Simulation summary

GFN1-xTB (tight binding) gives orthorhombic NbSnSi₄Ge₆ (C222) a volume of 23.3 Å³/atom.

BLYP predicts that orthorhombic NbV₂Si₆ (C222) (remark: doubtful: it includes the strain energy of another functional's geometry) has an energy of formation of -0.12 eV/atom.

optB86b-vdW predicts that trigonal GeSi₅C₆ (P3m1) has a hole mass (harmonic mean over directions) of 0.615 m_e.

LDA+SOC predicts that tetragonal In₃SbP₂ (I-4m2) (-0.5% equibiaxial strain in (110)) has a lowest optical phonon at the zone centre (negative if imaginary) of 41.77 cm⁻¹.

PBE+D3(BJ) gives hexagonal AlBNP (P-6m2) a lattice constant a of 3.159 Å, a lattice constant c of 6.924 Å, a density of 2.297 g/cm³, a mean distance to the nearest neighbour of 1.824 Å, a shortest distance from Al to its first shell of neighbours of 1.824 Å and a longest distance from Al to its first shell of neighbours of 1.824 Å.

DFT (PBE) gives orthorhombic HfVSiGe (Pmm2) a volume of 16.0 Å³/atom.

r²SCAN+rVV10 predicts that rhombohedral LiFeO₂ (R3m) (remark: not the ground state) has a largest spin moment on one atom of 4.092 μB. Measurements on LiFeO2 (tetragonal, I41/amd) find an ordered moment of 4.5 μB (for Fe, 77 K).

MACE-MPA-0 (machine-learned potential) gives Bi2O2Te (I4/mmm) a bulk modulus of 87 GPa.